First-principles data

Within LDA on rescaled PBEsol geometries, the step running along the [001] direction on the (110) facet of moly disilicide (C11b structure, unreconstructed, one-layer-high step edge) (remark: not checked against measurements; fitted to a few narrow terraces) is found to have a step-step repulsion coefficient A (in an energy per length of A/w² for terraces of width w) of 655 meV Å.
Within PBEsol, the step along [1-10] on the (110) surface of WSi2 (C11b structure, unreconstructed, one layer high) (remark: not checked against measurements; not converged with the slab's thickness or the k-mesh; the unreconstructed terrace may be unstable against steps; not resolved from the numerical error) is found to have a step-step repulsion coefficient A (in an energy per length of A/w² for terraces of width w) of -625 meV Å.
The open step (edge ∥ [11-2]) on the (111) surface (N termination) of titanium(III) nitride in Fm-3m, No. 225 (single-layer height, without reconstruction) was studied in r2SCAN+rVV10 on rescaled PBEsol geometries (remark: not checked against measurements; may include a rearrangement that the flat terrace's cell can't make; the unreconstructed terrace may be unstable against steps; a single point with large forces left, so relaxing it would change the energy; fitted to a few narrow terraces), where its step-step repulsion coefficient A (in an energy per length of A/w² for terraces of width w) equals 3355 meV Å.